Simulation summary

Task: estimate the r²SCAN+rVV10 result for antimony-121 Mössbauer spectra of Ba4SbPCl2 [No. 10].
Answer: isomer shift against InSb (Sb) 1.16 mm/s, quadrupole coupling (Sb) -2.48 mm/s, field gradient Vzz (Sb) 5.65 ×10²¹ V/m² and field gradient's asymmetry (Sb) 0.27

Task: estimate the DFT (r2SCAN) result for Ba5Pd2Ag [No. 140].
Answer: mean Bader charge (Ba) 0.94 e, mean Bader charge (Pd) -1.51 e and mean Bader charge (Ag) -1.66 e